Computed values

When a neutral Cu interstitial in zinc-blende GaAs (F-43m) (32-atom cell, Ga-rich) is calculated with DFT-PBEsol (remark: doubtful), the formation enthalpy is 1.9 eV.
We ran DFT-PBEsol on a neutral interstitial oxygen atom (O(i)) in PdTe2 (P-3m1) (in the palladium-rich limit, using a cell of 27 atoms) and found that its formation enthalpy is 0.1 eV.
We ran SevenNet-0+D3(BJ) (machine-learned potential) on a neutral O vacancy (site 4 of 4) in BaSrTi2O6 (P4mm) (30-atom cell, from the pure elements) and found that its formation enthalpy is 5.1 eV.
We ran DFT-PBEsol on a neutral germanium-site vacancy (V(Ge)) (site 1 of 3) in Ge3Si5 (P3m1) (in the silicon-rich limit, using a cell of 32 atoms) (remark: doubtful: it includes the strain energy of another functional's geometry) and found that its formation enthalpy is 2.6 eV.
We ran DFT-PBEsol on a neutral Si vacancy in GeSiO4 (P21) (24-atom cell, from the pure elements) and found that its formation enthalpy is 15.4 eV.
When a neutral tungsten-site vacancy (V(W)) (site 2 of 2) in WSiC2 (P3m1) (pure-element reservoirs, 32-atom supercell) is calculated with PET-MAD-S 1.6 (machine-learned potential), the formation enthalpy is 2.5 eV.
We ran optB86b-vdW on a neutral lead-on-tin antisite (Pb(Sn)) in PbB2SnO6 (R-3) (pure-element reservoirs, 40-atom supercell) (remark: doubtful: it includes the strain energy of another functional's geometry) and found that its formation enthalpy is 2.8 eV.
We ran PBE+D3 on a neutral gallium-on-arsenic antisite (Ga(As)) in GaAlAsBi (R3m) (pure-element reservoirs, 28-atom supercell) (remark: doubtful: it includes the strain energy of another functional's geometry) and found that its formation enthalpy is 1.1 eV.
We ran DFT-PBEsol on a neutral N vacancy (site 6 of 16) in Si9Ge3N16 (P1) (28-atom cell, from the pure elements) (remark: doubtful: it includes the strain energy of another functional's geometry) and found that its formation enthalpy is 4.0 eV.
When a neutral O vacancy (next to 1 Cr and 2 Mn) in CrMnO4 (Cmmm) (24-atom cell, from the pure elements) is calculated with DFT-PBEsol, the formation enthalpy is 3.2 eV.
We ran SevenNet-0 (machine-learned potential) on a neutral scandium-site vacancy (V(Sc)) in half-Heusler PtScSb (pure-element reservoirs, 24-atom supercell) and found that its formation enthalpy is 3.1 eV.
We ran PET-OMat-S+D3(BJ) (machine-learned potential) on a neutral molybdenum-site vacancy (V(Mo)) in MoWSe4 (P-6m2) (24-atom supercell at +0.75% equibiaxial strain parallel to (0001), pure elements as reservoirs) and found that its formation enthalpy is 4.9 eV.
We ran SevenNet-l3i5 (machine-learned potential) on a neutral germanium-site vacancy (V(Ge)) (next to 1 Pd, 5 Pt and 2 Si) in PdPt3Ge2Si2 (Pm) (pure-element reservoirs, 32-atom supercell) and found that its formation enthalpy is 1.1 eV.
We ran MACE-MPA-0+D3(BJ) (machine-learned potential) on a neutral aluminum-on-cobalt antisite (Al(Co)) in AlCoMn2 (F-43m) (pure-element reservoirs, 32-atom supercell) and found that its formation enthalpy is 0.5 eV.
When a neutral Sn vacancy in Na4SnO4 (P-1) (36-atom cell, from the pure elements) is calculated with DFT-r2SCAN (remark: doubtful: it includes the strain energy of another functional's geometry), the formation enthalpy is 9.9 eV.
When a neutral arsenic-site vacancy (V(As)) (next to 4 Ga) in AlGaAs2 (R3m) (pure-element reservoirs, 32-atom supercell) is calculated with DFT (LDA) (remark: doubtful: it includes the strain energy of another functional's geometry), the formation enthalpy is 3.2 eV.
We ran DFT-PBE on a neutral chlorine-on-phosphorus antisite (Cl(P)) in Cd2PCl (R3m) (pure-element reservoirs, 28-atom supercell) (remark: doubtful: it includes the strain energy of another functional's geometry) and found that its formation enthalpy is -1.7 eV.
We ran PET-OMat-S (machine-learned potential) on a neutral nitrogen-site vacancy (V(N)) (site 4 of 4) in InScN2 (P2/m) (pure-element reservoirs, 24-atom supercell) and found that its formation enthalpy is 1.6 eV.
When a neutral germanium-site vacancy (V(Ge)) in GeSiN2O (Cm) (pure-element reservoirs, 30-atom supercell) is calculated with MACE-MPA-0+D3(BJ) (machine-learned potential), the formation enthalpy is 9.1 eV.
When a neutral zirconium-site vacancy (V(Zr)) in ZrHfSe2Te2 (P2/m) (pure-element reservoirs, 24-atom supercell) is calculated with DFT (LDA) (remark: doubtful: it includes the strain energy of another functional's geometry), the formation enthalpy is 5.1 eV.
We ran DFT (LDA) on a neutral cobalt-on-nickel antisite (Co(Ni)) in NiCo2Si6 (P-3m1) (pure-element reservoirs, 36-atom supercell) (remark: doubtful: it includes the strain energy of another functional's geometry) and found that its formation enthalpy is -0.3 eV.
When a neutral aluminum-on-indium antisite (Al(In)) in AlInN2 (I-42d) (pure-element reservoirs, 32-atom supercell) is calculated with PW91 (remark: doubtful: it includes the strain energy of another functional's geometry), the formation enthalpy is -2.8 eV.
When a neutral Al vacancy (2-fold site) in EuCoPdAl9 (P-6m2) (24-atom cell, from the pure elements) is calculated with PET-OMat-S (machine-learned potential), the formation enthalpy is 1.3 eV.
When a neutral Mo vacancy (site 3 of 4) in Mo4SSe7 (P3m1) (36-atom cell, from the pure elements) is calculated with PBE+D3(BJ), the formation enthalpy is 5.4 eV.
We ran PBE+D3(BJ) on a neutral Bi vacancy (5-fold site) in Bi2SO5 (Aem2) (32-atom cell, from the pure elements) (remark: doubtful) and found that its formation enthalpy is 6.4 eV.
We ran DFT-PBE on a neutral indium-site vacancy (V(In)) (site 1 of 5) in AlIn5N6 (P3m1) (pure-element reservoirs, 36-atom supercell) (remark: doubtful) and found that its formation enthalpy is 6.0 eV.
When a neutral tantalum-site vacancy (V(Ta)) in NbTaCN (P3m1) (pure-element reservoirs, 36-atom supercell) is calculated with DFT-PBE (remark: doubtful: it includes the strain energy of another functional's geometry), the formation enthalpy is 2.1 eV.
We ran DFT-PBE on a neutral carbon-site vacancy (V(C)) in rock-salt TaC (Fm-3m) (in the tantalum-rich limit, using a cell of 32 atoms) and found that its formation enthalpy is -0.8 eV.
When a neutral Cu vacancy in Cu (Fm-3m) (27-atom cell, from the pure elements) is calculated with EAM (force field), the formation enthalpy is 1.3 eV. In the lab, Cu (fcc, Fm-3m) shows a vacancy formation energy of 1.24 eV (monovacancy, positron annihilation).
We ran DFT-PBE on a neutral interstitial hydrogen atom (H(i)) in B2NP (R3m) (pure-element reservoirs, 28-atom supercell) (remark: doubtful: it includes the strain energy of another functional's geometry) and found that its formation enthalpy is 1.2 eV.
We ran PBE+D3(BJ) on a neutral selenium-on-tellurium antisite (Se(Te)) (site 2 of 5) in Bi3SbSeTe5 (P1) (pure-element reservoirs, 30-atom supercell) and found that its formation enthalpy is -0.2 eV.
When a neutral vanadium-site vacancy (v(V)) in TiVNb2N4 (P-3m1) (pure-element reservoirs, 32-atom supercell) is calculated with revPBE (remark: doubtful: it includes the strain energy of another functional's geometry), the formation enthalpy is 2.3 eV.